Calculated properties

Task: estimate the DFT (r2SCAN) result for the (01-15) surface of Ba3V2O8 (space group R-3m).
Answer: surface energy γ 0.64 J m-2